First-principles data

1. Co3AsP (Pnma, No. 62): r2SCAN+rVV10 ΔE_f -0.18 eV per atom
2. YVNi (P-4m2): r2SCAN shear modulus of elasticity 24 GPa, E 66 GPa
3. CoPdAs (P-62m): r2SCAN B_0 187 GPa
4. NaOsSb2 (P-1), no spin: r2SCAN ΔE_f -0.15 eV per atom
5. MgVSiO4 (Imma): HSE06 ΔE_f -2.79 eV per atom
6. AgSn2As3 (Cc, No. 9): HSE06 with spin-orbit coupling theoretical bandgap energy 0.00 eV
7. CuGa3O6 (R-3, No. 148): r2SCAN ΔE_f -1.69 eV per atom
8. BaSrAlTaO6 (F-43m, No. 216): HSE06 ΔE_f -3.13 eV per atom
9. Mg2Ti2Se5 (P-3, No. 147): r2SCAN+rVV10 (remark: the magnetic order is undecided) maximum magnetic moment on an individual atom 0.81 μB, magnetic polarization J 0.04 T, absolute spin polarisation at the Fermi level 84 %
10. Mn3Fe4Pd (Fmmm), (133) surface: r2SCAN surface energy 1.83 J m⁻²
11. ZrMoO5 (P21/c): r2SCAN+rVV10 ΔE_f -2.82 eV per atom
12. ScFeC (P42/mmc, No. 131), double counting: fixed, bands: r2scan, kelvin: 600: r2SCAN+DMFT at 600 K with a fixed double counting, paramagnetic E_g (DMFT, paramagnetic) 0.0 eV, maximum persistent local magnetic moment along one axis in the paramagnetic state (DMFT) 0.72 μB, maximum root-mean-square z component of the instantaneous local moment in DMFT 1.84 μB